{"compound": "CdZnTe2", "space_group": "Cm", "system": "In on Cd's site, site 2a at 0 0 0", "method": "DD-RSH-CAM", "(+/-) charge transition level above the VBM [eV]": 1.96, "(+/-) charge transition level below the CBM [eV]": 0.33}
{"compound": "Mg2OSe", "space_group": "Pmmn", "system": "(010) surface, ending in Mg2OSe over Mg2OSe, from the bulk band edges", "method": "HSE06", "electron affinity [eV]": 1.46}
{"compound": "SrCaSe2", "space_group": "P4/nmm", "system": "interstitial H", "method": "r²SCAN+rVV10 with HSE06 band edges", "photoluminescence linewidth at 300 K for recombination of a conduction-band electron with the defect in charge state 0 [eV]": 0.49}
{"compound": "Ga3AlO6", "space_group": "P-1", "system": "interstitial Ga", "method": "r²SCAN with HSE06 band edges", "(+/0) charge transition level above the VBM [eV]": 4.59, "(+/0) charge transition level below the CBM [eV]": 0.04}
{"compound": "PrHo3S6", "space_group": "P21/m", "system": "(100) surface, ending in S over Ho and S, from the bulk band edges", "method": "HSE06", "remark": "4f levels left out", "electron affinity [eV]": 4.00}
{"compound": "zircon (ZrSiO₄)", "system": "F_O center", "method": "HSE06", "remark": "the host may rearrange around F_O(-1); shallow levels aren't counted", "minimum stable charge [e]": -1}
{"compound": "monoclinic HfO₂", "space_group": "P2₁/c", "system": "Sn_Hf–Hᵢ pair", "method": "HSE06", "association energy (Fermi level at the host's own trapped hole's level, positive = bound) [eV]": 0.01, "association energy (EF at midgap, positive = bound) [eV]": 0.06, "association energy (EF at the CBM, positive = bound) [eV]": -0.13, "association energy (neutral pair from neutral constituents, positive = bound) [eV]": 1.07}
{"compound": "Sn₂Au₂Sr", "space_group": "P4/nmm", "system": "(1 1 2) surface, AuSn-terminated, with Sr₂Au₂Sn₂ beneath", "method": "r2SCAN", "Δz of surface Au (positive away from the slab center) [angstrom]": -0.57, "Δz of surface Sn (positive away from the slab center) [angstrom]": 0.41}
{"compound": "Cd₅OS₄", "space_group": "I4̄m2", "system": "F_S center, site 4f at 0 0.5 0.66, in the growth that favours it most", "method": "r²SCAN with HSE06 band edges", "ΔEf(q = +1) with the Fermi energy at the VBM [eV]": -0.97, "ΔEf(q = 0) with the Fermi energy at the VBM [eV]": 0.75, "ΔEf(q = -1) with the Fermi energy at the VBM [eV]": 2.85}
{"compound": "Mn₂Y₂B₂C", "space_group": "C2/m", "system": "(2 0 1̄) surface, terminated by a half layer of C, with Y beneath", "method": "r2SCAN", "vacuum work function [eV]": 3.46}
{"compound": "glaserite-type V₂YK₃O₈", "system": "(011̄2) surface, O-terminated, with KO beneath, from the bulk band edges", "method": "r2SCAN", "VBM depth below vacuum [eV]": 6.77}
{"compound": "Ta₂Ca₂O₇", "space_group": "C2/m", "system": "Ta_Ca center, in the growth that favours it most", "method": "r²SCAN with HSE06 band edges", "ΔEf(q = +3) with the Fermi energy at the VBM [eV]": -10.27, "ΔEf(q = +2) with the Fermi energy at the VBM [eV]": -6.41, "ΔEf(q = +1) with the Fermi energy at the VBM [eV]": -1.50, "ΔEf(q = 0) with the Fermi energy at the VBM [eV]": 3.48, "ΔEf(q = -1) with the Fermi energy at the VBM [eV]": 8.59}
{"compound": "Cd2(SO4)(OH)2", "space_group": "C2/c", "system": "Cd vacancy", "method": "r²SCAN with HSE06 band edges", "zero-phonon line (ZPL) for electron capture at q = -1 [eV]": 1.99, "Franck–Condon relaxation energy on electron trapping by the -1 charge state [eV]": 1.37, "average phonon energy for electron capture in charge state -1 [meV]": 94, "classical nonradiative multiphonon (NMP) barrier for electron capture in charge state -1 [eV]": 0.07}
{"compound": "Pt₃IrSi₄", "space_group": "Pm", "system": "(0 0 1) surface, Si-terminated, with Pt and Ir beneath", "method": "r2SCAN", "vacuum work function [eV]": 4.64}
{"compound": "Ba₂GeTe₂Se₂", "space_group": "P2₁/m", "system": "self-trapped hole polaron", "method": "r²SCAN+rVV10", "remark": "no self-trapped carrier was found", "polaron binding energy [eV]": 0.00}
{"compound": "MoSi2-type AlAu₂", "system": "(1 0 1) surface, terminated by a half layer of Al, with Au beneath", "method": "r2SCAN", "Δz of surface Al (positive away from the slab center) [angstrom]": -0.42}
{"compound": "Ge", "system": "Sn_Ge–Hᵢ pair", "method": "HSE06", "remark": "shallow levels aren't counted", "most positive stable charge state [e]": 1, "minimum stable charge [e]": -1}
{"compound": "TiGe₂", "space_group": "P6₂22", "system": "(101̄0) surface, terminated by a half layer of Ge, with Ti beneath and, on the other side, terminated by a half layer of Ge, with Ge beneath", "method": "r2SCAN", "γ_avg [J/m2]": 1.41, "mean tensile surface stress τ (in-plane average) [N/m]": 0.9}
{"compound": "Ta₂V₀.₃₃₃Mg₀.₆₆₇O₆", "space_group": "P4₂/mnm", "system": "randomly mixed alloy", "method": "HSE06", "calculated energy gap [eV]": 1.63}
{"compound": "Ba2La(CO3)3F", "space_group": "P21/m", "system": "(100) surface, ending in 2 O over O", "method": "r2SCAN", "specific surface energy [J/m2]": 0.41}
{"compound": "TaV2B6", "space_group": "P6/mmm", "system": "(0001) surface, ending in 6 B over TaV2", "method": "r2SCAN", "vacuum work function [eV]": 6.24}
{"compound": "Ba3ZnSb2O9", "space_group": "P63/mmc", "method": "r2SCAN", "convex hull distance ΔE_hull [meV per atom]": 0.0, "cohesive energy (E_coh) [eV per atom]": 4.87, "mass per unit volume [g/cm3]": 6.65, "E_form (SOC) [eV per atom]": -2.317}
{"compound": "Ba₃P₂Se₈", "space_group": "P2₁/c", "system": "Na_Ba center, site 4e at 0.42 0.52 0.33", "method": "r²SCAN+rVV10 with HSE06 band edges", "(0/-) charge transition level above the VBM [eV]": 0.36, "(0/-) charge transition level below the CBM [eV]": 1.67}
{"compound": "Ti₄Sr₃BaO₁₂", "space_group": "P4/mmm", "system": "(1 0 0) surface, BaSr₃O₄-terminated, with Ti₄O₈ beneath, from the bulk band edges", "method": "r2SCAN", "VBM depth below vacuum [eV]": 3.54}
{"compound": "Mn3GaN", "space_group": "Pm-3m", "system": "(110) surface, ending in half a plane of Mn over MnGaN", "method": "r2SCAN", "on-site magnetic moment μ of the outermost Mn atoms [μB]": 3.39}
{"compound": "SrTaF7", "space_group": "P21/m", "system": "F vacancy, site 2e at 0.65 0.25 0.05, in the growth that favours it most", "method": "r²SCAN with HSE06 band edges", "remark": "further charges may be stable", "ΔEf(q = +1) with the Fermi energy at the VBM [eV]": -5.19, "ΔEf(q = 0) with the Fermi energy at the VBM [eV]": 1.24}
{"compound": "FeLaO₃ perovskite", "space_group": "Pnma", "system": "(1 0 0) surface, terminated by 2 O, with La beneath", "method": "r²SCAN+U", "on-site magnetic moment μ of the outermost Fe atoms [μB]": 3.77}
{"compound": "PdMnSi", "space_group": "P6̄2m", "system": "(101̄0) surface, Mn-terminated, with Si beneath", "method": "r2SCAN", "direction-averaged surface stress (tensile positive) [N/m]": 1.2}
{"compound": "AgNi₄Zr", "space_group": "F4̄3m", "system": "(1 1 0) surface, terminated by 2 Ni, with ZrNi₂Ag beneath and, on the other side, ZrNi₂Ag-terminated, with 2 Ni beneath", "method": "r2SCAN", "γ_avg [J/m2]": 2.37, "mean tensile surface stress τ (in-plane average) [N/m]": 1.6}
{"compound": "Cu₂O", "space_group": "Cmcm", "system": "(1 1 0) surface, Cu-terminated, with O beneath, from the bulk band edges", "method": "r2SCAN", "VBM depth below vacuum [eV]": 5.68, "measured": "Cu2O (Pn-3m): ionisation energy = 5.15 eV (photoemission threshold)"}
{"compound": "K2GeF6", "space_group": "P63mc", "system": "(11-20) surface, ending in 2 F over K2GeF2, from the bulk band edges", "method": "HSE06", "electron affinity [eV]": 1.68}
{"compound": "Ca₄GeP₄", "space_group": "P4₂/nmc", "system": "Cr_Ge center", "method": "r²SCAN with HSE06 band edges", "remark": "further charges may be stable", "no. of unpaired e⁻ (charge +1)": 1, "no. of unpaired e⁻ (charge 0)": 2}